Computed values

the reaction CH3CH2CH2* → CH3CH2CH* + H* on Si-terminated ZrSi2(021) (axes c < a < b) / RPBE//rev-vdW-DF2 (remark: not checked against measurements) / reaction energy (each species adsorbed separately) 0.43 eV
(0001) surface of α-Al2O3, hydroxylated with 15.3 bridging OH per nm², reaction O-H* + O-Y(OH)2* → (O)2Y(OH)* + H2O (condensation; following O-H* + YCp3 → O-Y(C5H5)2* + CpH and then O-Y(C5H5)2* + H2O → O-Y(C5H5)(OH)* + CpH and then O-Y(C5H5)(OH)* + H2O → O-Y(OH)2* + CpH; the grafted Y is bonded to one O and two OH of the surface), lateral cell size 1.37 nm² / r2SCAN+rVV10 (remark: not checked against measurements) / reaction energy (to the separated products) 1.63 eV / reaction energy (to the separated products, at the best site found) 1.19 eV / reaction energy (to the adsorbed products, before desorption) 0.61 eV / desorption energy of the gaseous product 1.02 eV